{"formula": "ScVO4(101) (I4_1/amd) on AlGaAs2(112) (P-4m2) [zincblende (110)]", "xc": "r2SCAN+rVV10", "work of separation [J/m²]": 0.649, "shortest distance across [Å]": 1.83, "interface dipole [eV]": -0.932}
{"formula": "HfIr3(111) (Pm-3m) on MoS2(0001) (R3m)", "xc": "r2SCAN+rVV10", "remark": "this method failed a lab check: work of separation", "work of separation [J/m²]": 1.89}